Simulation summary

Formula, Space group, System, Method, Energy of the first plasmon for the polarisation of highest conductivity or averaged over polarisations [eV]
Dy₂ZrS₄, Cmmm, "wavelength: 555, thickness: 200", "PBEsol, for the best-conducting or the mean polarisation", 1.72
LiCdIn, Pmma, -, "r2SCAN, for the best-conducting or the mean polarisation", 10.01
KNb₃O₇, I-4m2, "wavelength: 633, thickness: 200", "PBEsol, for the best-conducting or the mean polarisation", 1.91
CaSb₂, P2₁/m, -, "r2SCAN+rVV10, for the best-conducting or the mean polarisation", 14.25